r2SCAN run on HfTi2C2 in P3m1, P = 5 GPa finished: length of lattice vector a = 3.118 Å, lattice parameter c = 15.34 Å, ρ = 7.670 g/cm^3, mean distance to the closest neighbouring atom = 2.127 Å, d_min(Hf–first shell) = 2.168 Å, maximum first-shell bond length around hafnium = 2.298 Å
rev-vdW-DF2 run on ordered W0.75Mo0.25S2 in P-6m2 finished: length of lattice vector a = 3.169 Å, lattice parameter c = 24.77 Å, ρ = 6.967 g/cm^3, mean distance to the closest neighbouring atom = 2.415 Å
PBEsol run on Zn3WN4 in I-42m finished: length of lattice vector a = 4.604 Å, lattice parameter c = 9.100 Å, ρ = 7.507 g/cm^3, mean distance to the closest neighbouring atom = 1.933 Å
r2SCAN run on monoclinic BaBiO3 in C2/m, +4.5% uniaxial strain along [001] finished: length of lattice vector a = 10.74 Å, length of lattice vector b = 6.054 Å, lattice parameter c = 6.494 Å, ρ = 7.744 g/cm^3, mean distance to the closest neighbouring atom = 2.283 Å, d_min(Bi–first shell) = 2.126 Å; vs observed: BaBiO3 (perovskite, C2/m): a = 4.354 Å (pseudo-cubic cell parameter of monoclinic crystal, powder x-ray diffraction, on the paper's own axes); unstrained BaBiO3 (orthorhombic): density = 7.88 g/cm³
r2SCAN run on stannite Cu2ZnGeSe4 in I-42m, ε_biax = +0.75% in the (110) plane finished: length of lattice vector a = 5.584 Å, lattice parameter c = 11.27 Å, ρ = 5.489 g/cm^3, mean distance to the closest neighbouring atom = 2.412 Å, d_min(Se–first shell) = 2.400 Å, maximum first-shell bond length around selenium = 2.490 Å; vs observed: unstrained Cu2ZnGeSe4 (stannite, I-42m): a = 5.61, c = 11.047 Å (300 K), density = 5.48 g/cm³ (pycnometry)
HSE06 run on BiRhF6 in R-3 (remark: doubtful: two programs disagree under PBEsol) finished: length of lattice vector a = 5.533 Å
HSE06 run on In3Y4BN8 in P3m1, P = 5 GPa finished: length of lattice vector a = 3.584 Å, lattice parameter c = 21.89 Å, ρ = 5.612 g/cm^3, mean distance to the closest neighbouring atom = 2.066 Å, d_min(In–first shell) = 2.120 Å, maximum first-shell bond length around indium = 2.341 Å
PBE run on LiTb2Co5B2 in P4/mbm finished: length of lattice vector a = 9.115 Å, lattice parameter c = 3.063 Å
r2SCAN run on Nb4VRh5 in P4/mmm, ε_biax = -1.5% in the (001) plane finished: length of lattice vector a = 2.788 Å, lattice parameter c = 19.23 Å, ρ = 10.41 g/cm^3, mean distance to the closest neighbouring atom = 2.725 Å, d_min(V–first shell) = 2.596 Å, maximum first-shell bond length around vanadium = 2.788 Å
r2SCAN run on SnGe2SeTe2 in P-3m1, ε_biax = +2% in the (11-20) plane finished: length of lattice vector a = 4.278 Å, lattice parameter c = 10.60 Å, ρ = 6.003 g/cm^3, mean distance to the closest neighbouring atom = 2.961 Å, d_min(Te–first shell) = 3.004 Å, maximum first-shell bond length around tellurium = 3.195 Å
r2SCAN run on V6Cu3Ag in Amm2, ε_biax = +1% in the (100) plane finished: length of lattice vector a = 4.266 Å, length of lattice vector b = 4.344 Å, lattice parameter c = 14.37 Å, ρ = 7.537 g/cm^3, mean distance to the closest neighbouring atom = 2.546 Å, d_min(Ag–first shell) = 2.559 Å
r2SCAN run on C40 CrSi2, uniaxial strain ∥ [0001]: -0.5% finished: length of lattice vector a = 4.371 Å, lattice parameter c = 6.285 Å, ρ = 5.182 g/cm^3, mean distance to the closest neighbouring atom = 2.445 Å, d_min(Cr–first shell) = 2.447 Å, maximum first-shell bond length around chromium = 2.527 Å; vs observed: unstrained CrSi2 (C40, P6222): density = 5 g/cm³ (pycnometry); unstrained CrSi2 (hexagonal, P6222): a = 4.422, c = 6.351 Å